Simulation summary

Ca/Nb co-substituted wurtzite GaN with cation-site fractions of 4.17% Ca and 2.08% Nb, stress-free, one quasi-random Ga45Ca2NbN48 cell
functional: r2SCAN
remark: not checked against measurements
static relative permittivity εr normal to c at constant strain: 10.11
clamped static relative permittivity along the c axis: 11.33

wurtzite AlN with 33.3% Ga on the cation sublattice, stress-free, one quasi-random Al32Ga16N48 cell
functional: LDA
static relative permittivity εr normal to c at constant strain: 8.58
clamped static relative permittivity along the c axis: 9.81

wurtzite Al0.67Sc0.33N with 8.33% Y on the cation sublattice, (0001) film at +2% biaxial strain, one quasi-random Al28Sc16Y4N48 cell
functional: r2SCAN
remark: not checked against measurements
static relative permittivity εr normal to c at constant strain: 10.42
clamped static relative permittivity along the c axis: 15.92

B/La co-substituted wurtzite AlN with cation-site fractions of 4.17% B and 4.17% La, stress-free, one quasi-random Al44B2La2N48 cell
functional: PBEsol
static relative permittivity εr normal to c at constant strain: 9.54
clamped static relative permittivity along the c axis: 11.24

Hf-substituted wurtzite Al0.75Sc0.25N (cation-site fraction 6.25%) with compensating cation vacancies (cation-site fraction 2.08%), stress-free, one quasi-random Al32Sc12Hf3N48 cell
functional: HSE06
static relative permittivity εr normal to c at constant strain: 9.27
clamped static relative permittivity along the c axis: 14.77

Na/Y co-substituted wurtzite ZnO with cation-site fractions of 4.17% Na and 4.17% Y, stress-free, one quasi-random Zn44Na2Y2O48 cell
functional: HSE06
remark: not checked against measurements
static relative permittivity εr normal to c at constant strain: 8.16
clamped static relative permittivity along the c axis: 9.76

Ge-substituted wurtzite Al0.67Sc0.33N (cation-site fraction 6.25%) with compensating cation vacancies (cation-site fraction 2.08%), stress-free, one quasi-random Al28Sc16Ge3N48 cell
functional: r2SCAN+rVV10
static relative permittivity εr normal to c at constant strain: 9.70
clamped static relative permittivity along the c axis: 13.43

wurtzite AlN with 50% Sc on the cation sublattice, (0001) film at -2% biaxial strain, one quasi-random Al24Sc24N48 cell
functional: r2SCAN
remark: not checked against measurements
static relative permittivity εr normal to c at constant strain: 10.00
clamped static relative permittivity along the c axis: 14.06